DFT results

| Formula | System | Method | Remark | log10(k_1/s⁻¹), forward step, T = 200 °C | log10(k_1/s⁻¹), forward step, T = 300 °C | log10(k_1/s⁻¹), forward step, T = 400 °C | log10 k_b (s⁻¹ per site, unit coverages) at 300 °C |
|---|---|---|---|---|---|---|---|
| the reaction O2* → 2 O* on Rh(111) precovered with 2.5 Me-amd per nm² | 1.57 nm² cell, Me-amd: N,N'-dimethylacetamidinate | harmonic transition-state theory on optB88-vdW//rev-vdW-DF2 | the same calculation in rev-vdW-DF2 missed its lab check on clean surfaces' barriers | 12.5 | 12.6 | 12.7 | -9.0 |